Computed values

Compound, Space group, Case, Theory, Remark, Result, experimental value
W3SbSe5, Pm, -, r2SCAN+rVV10, -, formation energy -0.38 eV per atom, -
Mn4AlSi3N8, P1, -, r²SCAN, -, shear elastic modulus 87 GPa; E 227 GPa, -
ZrSiO, Cmcm, (150)-oriented surface, r²SCAN, -, workfunction 4.29 eV, -
stannite Cu2CdSiTe4, I-42m, -, DD-r2SCANH with spin-orbit coupling, -, computed VBM–CBM gap 1.05 eV, -
strontium tungsten oxide (SrWO4), I41/amd, -, r2SCAN+rVV10, -, calculated density 5.58 g/cc; ΔE vs. competing phases 67 meV/atom; atomisation energy per atom 6.48 eV per atom, "SrWO4 (scheelite, I41/a): density = 6.354 g/cm³"
Sr5Bi2Te2, R3, "neutral Te vacancy, Te-rich", r2SCAN+rVV10, -, defect formation enthalpy ΔH_f 4.59 eV, -
BiCuS2, P3m1, (01-13) surface, r²SCAN, -, γ_surf 0.30 J m⁻², -
ordered W0.875Mo0.125, Im-3m, -, r²SCAN, -, total magnetic moment per atom 0.00 μ_B/atom, -
Li3BaCaPN4, P-1, -, r²SCAN, -, total magnetic moment per atom 0.00 μ_B/atom, -
cobalt nickel silicide (CoNi3Si4), P21/m, -, r²SCAN, -, shear elastic modulus 90 GPa; E 234 GPa, -
Bi2Se2S, Pnma, -, vdW-DF-cx, -, formation energy -0.38 eV per atom, -
Sc3SiB6, Pmma, -, PBEsol, -, mean atomic volume 10.7 Å³/atom, -
americium fluoride (AmF2), Pnma, -, r²SCAN, -, shear elastic modulus 21 GPa; E 57 GPa, -
lithium indium selenide (Li4In6Se11), C2, (421)-oriented surface, r2SCAN+rVV10, -, γ_surf 0.59 J m⁻², -
Zn2O(CN2), P-4m2, -, r²SCAN, -, calculated density 4.16 g/cc; ΔE vs. competing phases 16 meV/atom; atomisation energy per atom 4.46 eV per atom, -
Ti2Si2O7, C2/m, -, r2SCAN+U, -, total magnetic moment per atom 0.00 μ_B/atom, -
CdZn2Sn3N6, C222, -, r2SCAN+rVV10, -, computed VBM–CBM gap 0.00 eV, -
Lu2IrAl3, P63/mmc, (21-30) surface, r²SCAN, -, γ_surf 1.59 J m⁻², -
indium thorium telluride (InTh5Te4), P2/m, (100)-oriented surface, r2SCAN+rVV10, -, workfunction 2.81 eV, -
titanium tin oxide (Ti7Sn3O20), Cmmm, -, HSE06, -, total magnetic moment per atom 0.00 μ_B/atom, -
CsK3AcBi3S8, R-3m, -, r2SCAN+rVV10, -, total magnetic moment per atom 0.00 μ_B/atom, -
terbium iridium silicide (TbIrSi), Pnma, -, r²SCAN, 4f moments left out, total magnetic moment per atom 0.00 μ_B/atom, -
WPt3 intermetallic, I4/mmm, -, r²SCAN, -, mean atomic volume 15.2 Å³/atom, -
Hg2SbF6, P-1, -, HSE06, -, computed VBM–CBM gap 0.83 eV, -